First-principles data

Formula & System & Theory & Remark & Result \\
\hline
aqueous [Ru(OH)(H2O)5]²⁺ & octahedral, doublet & ωB97M-V/SMD//B3LYP-D4 with no outer waters & - & intrinsic atomic orbital charge on Ru 1.37 e; mean intrinsic atomic orbital charge per water ligand 0.21 e; intrinsic atomic orbital charge on the hydroxide ligand -0.44 e; intrinsic atomic orbital charge on the most positive H 0.451 e; spin population on Ru 0.84 \\
HfO₂(1̄11) (monoclinic, hydroxylated, 2.3 terminal OH nm⁻² + 2.3 bridging OH nm⁻²) & surface O atom (bonded to 3 Hf, and to Zr of the adsorbate; 1.5 Å below the adsorbate-free surface's top heavy atom) beside the adsorbed product of the step O-H* + ZrCl4 → O-ZrCl3* + HCl, adsorbate coverage of 0.76 per nm² & r²SCAN ΔSCF on r²SCAN+rVV10 geometries & its lab check passed, but had no case like this; the product may have lower forms & core-level O 1s binding energy (from the vacuum level of the adsorbate-free surface, calibrated to one measured line) 535.10 eV; core-level O 1s binding-energy shift (relative to the substrate's own line) -0.11 eV; initial-state part of the O 1s shift (relative to the substrate's own line) -0.11 eV; final-state (screening) part of the O 1s shift (relative to the substrate's own line) 0.00 eV \\
tetragonal (P42/nmc) Hf₀.₅Zr₀.₅O₂ doped with 12.5 at.% Ce (cation basis) & in-plane lattice fixed to the polar phase's (001) plane at 0% biaxial strain, most stable orientation of this phase, one Hf₁₄Zr₁₄Ce₄O₆₄ special quasirandom structure & DFT (LDA) & the same calculation in r2SCAN+rVV10 missed its lab check & mean static permittivity (at fixed strain) 51.6; static permittivity normal to the film (at fixed strain, with its fourfold axis in the film's plane) 63.2; lowest principal static permittivity (at fixed strain) 21.8; middle principal static permittivity (at fixed strain) 60.8; highest principal static permittivity (at fixed strain) 72.1 \\
clean a-InGaZnO₄ slab & F atom (in CF; bonded to C) of reacted CF2 (split into CF (on Ga and O) and F (on Ga and Zn)), adsorbate coverage of 0.86 per nm² & r²SCAN ΔSCF on r²SCAN+rVV10 geometries & not checked against measurements; one small patch, and a learned potential made the glass; other products may be lower; less sure, as electrons probably drifted into a level that the hole pulls down & core-level F 1s binding-energy shift (relative to F bonded to C in gaseous CF2) -1.44 eV; final-state (screening) part of the F 1s shift (relative to F bonded to C in gaseous CF2) -1.87 eV \\